{"compound": "InGaZnO₄ in the amorphous phase", "system": "O atom (neighbours Zn at 1.89 Å (which has 4 O), Zn at 1.94 Å (3 O), In at 2.05 Å (4 O), Zn at 2.33 Å (5 O); 3.89 Å from the defect) at an O vacancy holding one H (charge -1; as H on metal; the missing O was bonded to 1 In and 3 Zn; nearest metals In at 1.4 Å, Zn at 2.2 Å, Zn at 2.4 Å, Zn at 3.0 Å and In at 3.2 Å)", "method": "r²SCAN", "remark": "such values missed their lab check; a learned potential made the glass; metals trap two of the electrons, and in HSE06 such forms are almost never as stable as charge +1; includes a lasting rearrangement of the glass", "¹⁷O quadrupole coupling C_Q (eQV_zz/h) [MHz]": 4.05, "EFG asymmetry parameter η": 0.82}